Simulation summary

α-cristobalite SiO2(101) with 4.9 single silanols per nm², surface O atom (bonded to Si, and to Co of the adsorbate; 0.4 Å below the adsorbate-free surface's top heavy atom) beside the adsorbed product of the step O-H* + Co(iPr-amd)2 → O-Co(iPr-amd)* + HiPr-amd (iPr-amd = N,N'-diisopropylacetamidinato), coverage 0.61 per nm²
functional: r2SCAN+rVV10
remark: the product may have lower forms
bond length O-Si: 1.57 Å
bond length O-Co (to the adsorbate): 1.86 Å